the reaction CH3N(CH3)CH2CHN(CH3)CH3* → CH3N(CH3)CH2CH* + N(CH3)2* on Co/Si-terminated CoSi2(110) by rev-vdW-DF2 => length of the breaking N-C bond in the transition state 2.13 Å, modulus of the imaginary harmonic frequency of the transition structure on a rigid slab 377 cm-1, net adsorbate charge at the transition state from Bader analysis -1.07 e, ZPE correction to the forward barrier -0.11 eV